{"formula": "orthorhombic Ca3O7Sn2", "sg": "Cmc21", "xc": "QSGW", "calculated energy band gap [eV]": 6.3}
{"formula": "orthorhombic CdO48Pb15Zr16", "sg": "Imm2", "xc": "HSE06 hybrid DFT", "calculated energy band gap [eV]": 4.0}